DFT results

compound & system & theory & remark & result \\
\hline
elementary step cyclo[CH$_2$CH$_2$CH$_2$CH$_2$CH$_2$CH$_2$CHCH]* → cyclo[CH$_2$CH$_2$CH$_2$CHCH$_2$CH$_2$CHCH]* + H* on the Ru(0001) surface & - & harmonic transition-state theory on r2SCAN+rVV10//rev-vdW-DF2 & the same calculation in rev-vdW-DF2 missed its lab check on barriers & log10(k$_1$/s⁻¹), forward step, T = 200 °C 6.7; log10(k$_1$/s⁻¹), forward step, T = 300 °C 7.7; log10(k$_1$/s⁻¹), forward step, T = 400 °C 8.4; common logarithm of the rate constant of the back reaction in s⁻¹ per site, at 300 °C and unit coverages 5.0; log10 of the reactive sticking coefficient at 300 °C 0.0 \\
isolated Ir adatom at an Mg-alloyed B-type step edge on Ir(111) (Mg in alternate edge sites) & - & transition-state theory on r2SCAN+rVV10 & this method missed its lab check on barriers; the adatom is metastable, as it's lower once it enters or rearranges the surface; the added element's arrangement is assumed & jump rate per path over the step edge to the lower terrace at 25 °C 3.1e-09 s⁻¹; jump rate per path over the step edge to the lower terrace at 100 °C 4.9e-05 s⁻¹; jump rate per path over the step edge to the lower terrace at 250 °C 3.0 s⁻¹; jump rate per path over the step edge to the lower terrace at 400 °C 1400 s⁻¹ \\
Si$_{30}$C$_{10}$O$_{55}$H$_{30}$ model of organosilicate glass (SiCOH) with a methyl-to-silicon ratio of 1:3 & reaction Si-O + HF → Si-F + H-O of one molecule with one Si-O bond, one bond selected for low E$_{TS}$, r = 1.63 Å, CN(attacked Si) = 4 O, CN(leaving O) = 2 Si, θ(Si–O–Si) = 127° & transition-state theory on r2SCAN+rVV10 & not checked against measurements; the glass is a bond-switching model; no tunnelling or back reaction & log10 prefactor (s⁻¹, incl. ZPE term, 900 °C) 12.0 \\
monoclinic ZrO$_2$ & Ge substitutional on Zr, charge -1, spin 1/2, about C1 symmetry, nucleus: Ge with 3 O at 1.84 to 1.87 Å, part of the defect and with the most spin & r2SCAN on HSE06 geometries & this charge is never the stable one & ⁷³Ge quadrupolar coupling constant 31.7 MHz; atomic spin population (Voronoi partitioning) 0.477 electrons \\
monoclinic (P21/c) HfO2 with Gd on 6.25% of the cation sites, Si on 3.12% of the cation sites and compensating vacancies on 1.56% of the O sites & stress-free, one quasi-random Hf29Gd2SiO63 cell & GGA-PBEsol & not checked against measurements & shortest pseudocubic lattice parameter 5.123 Å; intermediate pseudocubic lattice parameter 5.181 Å; longest edge of the pseudocubic cell 5.308 Å \\
aqueous conversion of [Zn(C2H3O3)(H2O)4]⁺ (octahedral, singlet, ligand bound by 1 alcohol OH and 1 carboxyl O, protonated at coordinated alcohol O) to [Zn(C2H3O3)(H2O)5]⁺ (octahedral, singlet, ligand bound by 1 carboxyl O, protonated at alcohol O) & balanced by liquid water; ligand, in any protonation state: glycolate & ωB97M-V/SMD//B3LYP-D4 with no outer waters & not checked against measurements & standard free energy change ΔG° at 25 °C 4.4 kJ mol⁻¹ \\
H–Xe pair (neutral atoms, isolated) & lowest electronic state found, relative to the separated-atom limit & scalar-relativistic r2SCAN & not checked against measurements & interaction energy ΔE$_{int}$ at 0.6 Å 86.15 eV; interaction energy ΔE$_{int}$ at 0.7 Å 54.91 eV; interaction energy ΔE$_{int}$ at 0.8 Å 35.46 eV; interaction energy ΔE$_{int}$ at 0.9 Å 23.18 eV; interaction energy ΔE$_{int}$ at 1 Å 15.47 eV; interaction energy ΔE$_{int}$ at 1.1 Å 10.52 eV \\
Gd-doped, O-deficient tetragonal HfO$_2$ (P42/nmc) with Gd on 12.5% of cation sites and compensating vacancies on 3.12% of O sites & ε$_{xx}$ = ε$_{yy}$ = -2% referred to the polar phase's (001) plane, this phase's own lowest-energy orientation, one SQS realization, Hf$_{28}$Gd$_4$O$_{62}$ & r2SCAN+rVV10 & not checked against measurements; the tetragonal cell is distorted, and is tetragonal only on average & shortest pseudocubic lattice parameter 4.964 Å; intermediate pseudocubic lattice parameter 5.151 Å; longest edge of the pseudocubic cell 5.179 Å \\